## W_6 cluster on the bare buckled-dimer Si(100) surface in its p(2×2) cell, lowest form found, unreacted with the surface
HSE06+D3(BJ)//r2SCAN+rVV10 results
remark: the same calculation in r2SCAN+rVV10 missed its lab check; may include a change of the surface itself; an atom lies within the surface; rests on an intact structure that is metastable against reacting with the surface; the program warned about an electronic state
binding energy per atom relative to isolated adatoms (positive = bound): 1.11 eV

## V_O in the a-HfO2/W(110) stack (two W(110) electrodes, O excess of 6.2 nm⁻²), 5.7 Å from the electrode's outer plane at interface 1, in the amorphous HfO2, at a site bonded to 4 Hf, 8.8×10¹³ per cm²
LAK results
remark: one site in one model; includes another atom's leaving its site
defect-induced gain in Bader electrons of the electrode: 0.84

## amorphous InGaZnO4 of low density (4.75 g/cm³), O atom (bonded to 2 Ga and 1 Zn; 3.53 Å from the defect) at an O vacancy (charge +2; the missing O was bonded to 1 In and 2 Ga; nearest metals In at 2.0 Å, Ga at 2.7 Å, Ga at 3.0 Å, Ga at 3.2 Å and Ga at 3.7 Å)
r²SCAN results
remark: not checked against measurements; a learned potential made the glass; includes a lasting rearrangement of the glass; without the cell's charged background, about 0.2 eV higher per unit of positive charge; with the core hole its sign may differ
ΔE_B(O 1s, initial state) with respect to the pristine-film O average: 0.45 eV
initial-state O 1s core-level binding energy shift relative to the same atom in the defect-free structure: 0.03 eV

## chlorine-terminated Ge(111) surface, reaction PH3(g) + Cl* → PH2* + HCl(g) (exchange with a surface group; the two bonds swap partners) at a surface Ge atom, 1.25 nm² cell
r2SCAN+rVV10 results
zero-point correction to E_ads before reaction: 0.02 eV
difference in zero-point energy between the separated products and the separated reactants (products minus reactants): -0.01 eV